Calculated properties

Pd7Zn3 (P4/mmm), spin-orbit: if heavy | DFT-r2SCAN | ρ(300 K) for 8 nm × 8 nm wire (r2SCAN, SOC-corrected where applicable): 11.2 micro-ohm cm